Simulation summary

Calculations on the reaction N(surface) + 3 HBr(g) → 3 Br(surface) + NH3(g) on reconstructed clean β-Si3N4(0001) surface after replacement of 2.7 N atoms per nm² with 3 Br each (1.50 nm² cell) with rev-vdW-DF2//r2SCAN+rVV10 (remark: not checked against measurements; a rebuilt layer, which a real surface needn't reach; its edge-sharing tetrahedra may be unusually reactive) yield an average reaction energy from zero to this coverage of -4.56 eV and an interval-averaged reaction energy (coverage from 2.0/nm² to the current coverage) of 2.32 eV.

With PBEsol ΔSCF on r2SCAN+rVV10 geometries, we obtain for a surface Br atom (bonded to In of the adsorbate; 3.0 Å above the adsorbate-free surface's top heavy atom) beside reacted InMe3 (split into C2H6BrIn (with Br from the slab, with no bond to the surface) and CH3 (on Si)) on Si(100)-(2×1):Br with Br–Si–Si–Br dimers (coverage 0.85 per nm²) (remark: its lab check passed, but had no case like this; other products may be lower) a Br 3d5/2 binding energy (referenced to the vacuum level of the adsorbate-free surface, calibrated to one measured line) of 73.41 eV.

Calculations on an O atom (bonded to 3 In at 2.05 to 2.07 Å) in amorphous In2O3 (a-In2O3) (defect-free, quenched sample 5) with HSE06 on r2SCAN geometries (remark: such values missed their lab check; a learned potential made the glass) yield a C_Q(¹⁷O) of 6.69 MHz.

With r2SCAN ΔSCF on r2SCAN+rVV10 geometries, we obtain for a Ti atom (in C2H7O3Ti; bonded to 3 O, and to 2 O of the surface) of the adsorbed product of the step O-Ti(OMe)3* + H2O → O-Ti(OH)(OMe)2* + MeOH (earlier: Ti(OMe)4 monomer binds at O-H and loses OMe as MeOH) on surface-hydroxylated anatase TiO2(001) (4.7 OH_t/nm²) (coverage 0.78 per nm²) (remark: not checked against measurements; the real surface's full reconstruction is left out; the product may have lower forms; less sure for a transition metal in a compound) a core-level Ti 2p3/2 binding-energy shift (relative to Ti bonded to 4 O in gaseous Ti(OMe)4) of 0.44 eV, an initial-state part of the Ti 2p3/2 shift (relative to Ti bonded to 4 O in gaseous Ti(OMe)4) of 1.65 eV and a final-state (screening) part of the Ti 2p3/2 shift (relative to Ti bonded to 4 O in gaseous Ti(OMe)4) of -1.21 eV.

Calculations on interstitial F at the coincidence interface of Pnma NiSi(010) with Ta-terminated WC-type TaN(0001) (most stable site, one solute atom per 1.42 nm², matched at 5:19 surface cells, rotated by 7.4°, TaN strained by 3.5% and -3%) with r²SCAN (remark: an idealized interface, with no sites tried inside the TaN) yield a shortest F-Ta distance from the solute of 2.09 Å, a shortest F-N distance from the solute of 2.65 Å, a shortest F-Ni distance from the solute of 2.71 Å, a shortest F-Si distance from the solute of 2.76 Å, a Bader charge of the fluorine solute of -0.79 e and a volume of the Voronoi polyhedron around the F solute of 13.4 Å³.

Calculations on gaseous Fe(NO)2 (name: dinitrosyliron) with binary-encounter-Bethe (BEB) theory on Hartree-Fock orbitals with an ωB97M-V threshold (remark: not checked against measurements; its ionization threshold is unsure; spin-contaminated) yield a total electron-impact ionization cross section at 70 eV of 8.29 Å², a total electron-impact ionization cross section at 100 eV of 8.59 Å², a total electron-impact ionization cross section at 200 eV of 7.61 Å², a total electron-impact ionization cross section at 500 eV of 4.94 Å² and a total electron-impact ionization cross section at 1000 eV of 3.14 Å².

Calculations on anti-site disordering in vanadium disilicide (VSi2) (space group P6_222) (long-range order parameter 0.50, where 1 is ordered and 0 random, begun with parallel moments) with LDA on PBEsol geometries (remark: the lattice partly rebuilt itself on relaxing; a cell changed shape, which a film might not allow) yield a mean absolute local magnetic moment of 0.00 μB and a largest local magnetic moment magnitude of 0.00 μB.

Calculations on cobalt (Co) (space group Fm-3m) (in tension along [111], other stresses relaxed) with GGA-PBEsol yield a separation of the neighboring cobalt atoms pulled apart most under tensile loading to 0% strain of 2.452 Å, a separation of the neighboring cobalt atoms pulled apart most under tensile loading to 1% strain of 2.467 Å, a separation of the neighboring cobalt atoms pulled apart most under tensile loading to 2.5% strain of 2.489 Å, a separation of the neighboring cobalt atoms pulled apart most under tensile loading to 5% strain of 2.528 Å, a separation of the neighboring cobalt atoms pulled apart most under tensile loading to 7.5% strain of 2.566 Å and a separation of the neighboring cobalt atoms pulled apart most under tensile loading to 10% strain of 2.606 Å.

Calculations on the N-In pair (NGe–InGe) in germanium (Ge) (at the measured lattice, charge -1, spin 1/2, about C3v symmetry, nucleus: Ge with 4 Ge at 2.44 to 2.50 Å, 2.5 Å from the atom with the most spin, mean of 6 alike) with DD-PBE0 on HSE06 geometries (remark: the cell is far too small for this state; sensitive to the k-mesh) yield a ∫(ρ↑ − ρ↓) dV over the atom's Voronoi cell of 0.019 electrons.

Calculations on a top In atom (originally bonded to 6 F) carrying 3 SCH3 (the surface has 3 F fewer) on InF3 (01-12) surface (1.17 nm² cell) with r2SCAN+rVV10 (remark: a state may be metastable) yield a QTAIM charge of the In atom of 1.80 e, a Q_Bader(ligands, total) of -1.07 e, an outward relaxation of the In atom of 0.36 Å, a shortest In-surface bond distance, d_min of 2.08 Å and a number of bonds anchoring the indium atom to the surface that remain of 3.

Calculations on the band of the antisymmetric deformation of CH3 bonded to Ir (mixed with the antisymmetric deformation of CH3 bonded to Pt; 2 modes per cell) at the reacting site after the step Pt(MeCp)Me3 → Pt(MeCp)Me2* + Me* on uncovered (111) face of iridium (1.0 nm² cell) with r2SCAN+rVV10 (remark: not checked against measurements; other bonds also changed, which the equation doesn't show; the product may have lower forms) yield an infrared intensity per cell for polarization perpendicular to the surface of 1.1 km/mol.

Calculations on Co migration by the vacancy mechanism in ScAl (space group Pm-3m) (on Al's site, paired with a vacancy of Al) with optB86b-vdW on r2SCAN geometries (remark: not checked against measurements) yield a solute–vacancy binding energy (positive = attractive) of 0.12 eV.

With a mean-field microkinetic model on optB88-vdW//rev-vdW-DF2 (worse than guessing on published processes), we obtain for thermal ALD of Mo5Si3 on Si-terminated Mo5Si3(110) from MoI4, then SiH3CH3 (doses: 10 Pa for 2 s then 100 Pa for 10 s, with 5 s purges) (remark: this model missed its lab check; growth from the precursor alone may be false; saturation is unsure, as dense layers rebuild the surface; no growth of Mo5Si3, with solid C favoured; that may be false, as this functional puts deposition too far uphill; not yet steady) a net Mo GPC at 400 °C of 0.017 atoms/nm² and a net Si GPC at 400 °C of 0.034 atoms/nm².

With optB86b-vdW on r2SCAN geometries, we obtain for Cd diffusion by exchange with a vacancy in dinickel silicide (Ni2Si) (space group Pnma) (on Ni's site, paired with a vacancy of Ni, axes b < a < c) (remark: not checked against measurements) a solute–vacancy binding energy (positive = attractive) of 0.33 eV.

With HSE, we obtain for an antimony–gallium divacancy (VSb–VGa) in gallium antimonide (GaSb) (in its lowest form at each charge) (remark: not checked against measurements) an Ω_rel for q = -2 with EF at the valence-band maximum of -35.5 Å³, a relaxation volume in charge state -2 with the Fermi level at the conduction band minimum of -84.6 Å³, a biaxial strain coefficient of the defect formation energy ((001) plane, tensile positive), lowest value over all orientations, charge state -2, Fermi energy at the valence-band edge of 101 meV/%, a largest (most positive) strain derivative of the formation energy among defect orientations, (001) biaxial tension, charge state -2, Fermi level at the valence band maximum of 211 meV/%, a rate of change of the formation energy with uniaxial-stress tensile strain along [110], q = -2, Fermi energy at the valence band edge, lowest value over orientations of 42 meV/% and a maximum strain derivative of the defect formation energy over orientations, uniaxial tension along [110], charge state -2, Fermi level at the VBM of 160 meV/%.

Calculations on the reaction Al* + 3 HCl(g) + 2 N2H4(g) → Al vacancy holding 3 H + AlCl3(N2H4)2(g) at a top Al atom (originally bonded to 3 O) on pristine α-Al2O3(0001) (1.37 nm² cell) with HSE06-D3(BJ)//r2SCAN+rVV10 (remark: not checked against measurements) yield an overall reaction energy per atom removed of -4.04 eV.

With LAK on r2SCAN geometries, we obtain for an O atom (bonded to 2 In and 2 Zn; 2.90 Å from the defect) at an O vacancy holding one H (charge +1; as H on metal; the missing O was bonded to 4 Zn; nearest metals Zn at 1.9 Å, Zn at 2.0 Å, Zn at 2.0 Å, Zn at 2.6 Å and In at 3.0 Å) in amorphous In-Zn mixed oxide with a molar In-to-Zn ratio of 1:5 (remark: such values missed their lab check; a learned potential made the glass; the sign means little, as η is near 1) a C_Q(¹⁷O) of 1.99 MHz.

Calculations on the band of the rock of CH3 bonded to two Al (mixed with the Si-O stretch of OH bonded to Al and Si; the higher in wavenumber of 2 such; one mode per cell) at the reacting site after the step O-SiMe3* + Al2Me6 → O-Al2Me5* + SiMe4 (earlier: SiMe3(NMe2) binds at O-H and loses NMe2 as HNMe2) on low-cristobalite SiO2(101) (single-silanol coverage: 4.9 nm⁻²) (1.6 nm² cell) with GGA-PBEsol (remark: not checked against measurements; the product may have lower forms) yield an infrared intensity per cell for polarization perpendicular to the surface of 1.3 km/mol.

Calculations on a C atom (bonded to O and 2 C, and to N of the surface) of intact adsorbed acetone on a-Si2N2O with 1.7 NH2/nm², 3.4 OH/nm² and 3.4 NH/nm² (coverage 0.85 per nm²) with r2SCAN ΔSCF on r2SCAN+rVV10 geometries (remark: its lab check passed, but had no case like this; one small patch, and a learned potential made the glass; the surface is metastable, as it has a lower form) yield a C 1s binding energy (referenced to the vacuum level of the adsorbate-free surface, calibrated to one measured line) of 292.72 eV.

With r²SCAN, we obtain for the F-Be pair (F_i–Be_Si) in 4H-silicon carbide (4H polytype, charge 0, Cs symmetry, atom: the defect's Be, with 1 F and 2 C as neighbours) a highest single-atom vibrational wavenumber with all other atoms frozen of 808 cm^-1, a single-atom vibrational frequency along the axis of intermediate stiffness with all other atoms frozen of 769 cm^-1 and an Einstein wavenumber along the softest principal axis (all other atoms fixed) of 371 cm^-1.

Calculations on an O atom (bonded to 2 In and 2 Zn; 2.95 Å from the defect) at an O vacancy (charge +2; the missing O was bonded to 4 In and 1 Zn; nearest metals Zn at 2.3 Å, In at 2.4 Å, In at 2.4 Å, In at 2.5 Å and In at 2.8 Å) in amorphous In-Zn mixed oxide with a molar In-to-Zn ratio of 2:1 with r²SCAN (remark: not checked against measurements; a learned potential made the glass; includes a lasting rearrangement of the glass; without the cell's charged background, about 0.2 eV higher per unit of positive charge; with the core hole its sign may differ) yield an initial-state contribution to the O 1s binding energy shift from the average over O atoms in the defect-free film of 0.65 eV and an initial-state O 1s core-level shift (CLS) from the same atom's binding energy in the pristine structure of 0.51 eV.

Calculations on interstitial H near the GeO2/Ge(111) interface (6.2 Å into the Ge from interface 1, bonded to 2 Ge at charge +1, bonded to 1 Ge at charge -1) with HISS (remark: one site in one model; the same calculation in HSE06 missed its lab check) yield a +1/-1 trap level above the germanium valence band edge of 0.53 eV.

With LDA on r2SCAN+rVV10 geometries, we obtain for a freestanding ZrO2 membrane with (111) faces and 5 cation layers, derived from the cubic Fm-3m polymorph (with 1 HF taken up on each face per 45 Å² cell) (remark: not checked against measurements; the film left that phase as it relaxed, and what it became depends on the search) a surface excess energy per unit area relative to the parent crystal and gaseous HF at 0 K, averaged over both sides of 0.363 J/m^2 and an energy measured from the monoclinic (P21/c) bulk and a reservoir of free HF at 0 K of 196.3 meV per cation.

Calculations on the second intermediate in the aqueous cleavage of the Ge-O bond of Ge(OH)3-OGe(OH)3 (a cluster model of GeO2) by acid hydrolysis with H3O⁺ (6 further explicit waters, etchant at 1 mol/L, associative path; at this point: adduct) with ωB97M-V/SMD//B3LYP-D4 yield a Wiberg index of the scissile Ge–O bond to the leaving group of 0.46, a charge of the central Ge in Knizia's intrinsic atomic orbital scheme of 1.75 e and an IAO-derived partial atomic charge on the O being displaced of -0.81 e.